Q: What does r²SCAN give for Mg8Ga2Al (Immm, orthorhombic)?
A: The second-order elastic constant C11 is 92.6 GPa, the second-order elastic constant C12 is 40.1 GPa, the second-order elastic constant C13 is 15.2 GPa, the second-order elastic constant C22 is 56.6 GPa, the second-order elastic constant C23 is 39.7 GPa and the second-order elastic constant C33 is 87.5 GPa.